CsCl-type RhAl(110) / 4 atomic planes of hcp Ru(0001) / CsCl-type RhAl(110) junction, bottom-up, matched 5:10:5 in-plane cells, ≤ 3.3% lattice strain, aligned close-packed directions; RPBE (remark: the same calculation in r2SCAN missed its lab check; an idealized interface); work of adhesion (between the Ru and the upper RhAl): 3.27 J/m²